DFT results

* vacuum-separated ZrO2 (-111) slab containing 6 cation layers and constructed from the monoclinic structure (space group P21/c), p(2×1), clean surfaces, 2 substitutional Y at Zr sites with 1 O vacancy per 89 Å² cell, dopants in the middle of the film: one-shot HSE06 on r2SCAN+rVV10 orbitals and geometries (remark: not checked against measurements) energy of solution of cubic bixbyite Y2O3 with formation of monoclinic ZrO2 0.666 eV per Y